Calculated properties

formation of WH(SH)(CO)5 from W(CO)5 and H2S by gas-phase oxidative addition; PBE0-D3(BJ)//ωB97X-D3(BJ) (remark: the same calculation in ωB97M-V missed its lab check on activation energies); activation enthalpy ΔH‡ at 298 K for the singlet pathway from isolated reactants: -26.6 kJ/mol
the reaction SiH3Cl* → SiH2Cl* + H* on Co/Si-terminated CoSi(100) precovered with 3.2 Me-amd per nm², 1.56 nm² cell, Me-amd: N,N'-dimethylacetamidinate; rev-vdW-DF2 (remark: this method missed its lab check on clean surfaces' barriers; the surface itself rearranges; the layer rearranges into a higher form than its reference, and a lower one may exist; it may split as it lands; the layer has a lower arrangement that the search missed); barrier height from the adsorbed reactant to the transition state: 0.19 eV
amorphous In2O3 (a-In2O3), O atom (neighbours In at 2.15 Å (which has 6 O), In at 2.17 Å (4 O), In at 2.18 Å (6 O), In at 2.24 Å (5 O); 2.6 Å from the defect) at an O vacancy with one H 2.1 Å away (charge -1; as H on metal; the missing O was bonded to 3 In; the metals nearest to the vacant site are In at 1.6 Å, In at 1.8 Å, In at 2.1 Å, In at 3.6 Å and In at 3.8 Å); r²SCAN (remark: not checked against measurements; a learned potential made the glass; it may ionize in a larger cell; metals trap two of the electrons, and in HSE06 such forms are almost never as stable as charge +1; without the cell's charged background, about 0.2 eV higher per unit of positive charge; with the core hole its sign may differ); initial-state chemical shift of the O 1s binding energy from its mean in the defect-free film: 0.52 eV; initial-state contribution to the O 1s binding energy shift, referenced to the same atom with no defect present: -0.30 eV
CC(O)CC(O)O* → OC(O)CCO* + C* on Ir(100); RPBE//rev-vdW-DF2; barrier height from the adsorbed reactant to the transition state: 1.00 eV
CuAl2 (I4/mcm), Bi migration by the vacancy mechanism, on Al's site, paired with a vacancy of Al, rich limits set by the pure elements or spontaneous vacancies, ignoring other compounds; r²SCAN (remark: this method missed its lab check; an upper bound; diffusion in real samples may be far faster); Q with thermal equilibrium vacancies (Cu-rich limit): 1.51 eV; Q with thermal equilibrium vacancies (Al-rich limit): 1.75 eV
sapphire (Al2O3), Cu–Ca defect pair (Cu_i–Ca_Al), charge +2, spin 1, about C1 symmetry, nucleus: O with 4 Al at 1.90 to 2.13 Å and 1 Cu at 1.92 Å, 1.92 Å from the atom with the most spin; DD-PBE0 on HSE06 geometries; ¹⁷O Fermi contact term: -20.9 MHz; ¹⁷O anisotropic hfi parameter (A∥ − a)/2: -14.9 MHz; atomic spin population (Voronoi partitioning): 0.154 electrons
aniline adsorbed on bare tetragonal W2N(001), of the β-Mo2N type, molecularly adsorbed at 0.68 per nm²; r²SCAN+rVV10 (remark: this method missed its lab check; the surface is metastable, as it has a lower form); adsorption energy E_ads (negative = exothermic): -3.52 eV
Co(0001), with a full layer of H in fcc hollows, band of the up-and-down vibration of H bonded to three Co (mixed with the in-plane vibration of H bonded to three Co; 16 modes per cell), cell area 0.8 nm²; r²SCAN+rVV10 (remark: not checked against measurements); per-cell infrared absorption intensity for light polarized normal to the surface: 5.3 km/mol